Q: What does PBEsol on HSE06 geometries give for a Zr interstitial defect (Zr(i)) in diamond cubic Si in Fd-3m, no. 227 (charge 0, spin 1, about C3v symmetry, nucleus: Si with 4 Si at 2.34 to 2.47 Å and 1 Zr at 2.78 Å, 2.78 Å from the atom with the most spin, mean of 3 alike) (remark: the ground state is unsure; not fully relaxed)?
A: The spin-up minus spin-down electron count in the atom's Voronoi cell is 0.100 electrons.